Computed values

| Formula | Space group | System | Functional | Remark | Result |
|---|---|---|---|---|---|
| Si₂C₃ | R3m | - | PET-MAD-S 1.6 (machine-learned potential) | doubtful: it includes the strain energy of another functional's geometry | ΔH_f 0.52 eV per atom |
| GeSi₉ | R3m | (0001) biaxial strain, ε = +1.5% | DFT-LDA | - | volume per atom 20.5 Å3/atom |
| HfNbN₂ | P4/mmm | - | MACE-MPA-0 (machine-learned potential) | - | ΔH_f -1.39 eV per atom |
| dhcp Al | P63/mmc | at 1.5 GPa | DFT (PBEsol) | without LO-TO splitting | highest-frequency Γ mode without LO–TO splitting 329 cm-1 |
| DyMn₄Al₈ | I4/mmm | - | DFT (PBE) | - | ΔH_f -0.35 eV per atom |
| ReNa₂Cl₆ | R-3 | - | rVV10 | not the ground state | ΔH_f -1.35 eV per atom |
| TiNb₂CN₂ | I4mm | - | DFT (PBE) | - | lattice parameter a 3.111 Å; c lattice constant 13.16 Å; crystallographic density D_x 7.136 g cm⁻³; mean NN distance 2.154 Å; minimum first-shell coordination distance d_min of Nb 2.181 Å; longest Nb–X distance (X = first-shell neighbor) 2.270 Å |
| Rb₂WBr₆ | Fm-3m | - | rev-vdW-DF2 | - | electronic density of states near the Fermi level (within about 0.2 eV) 1.102 states/eV per atom |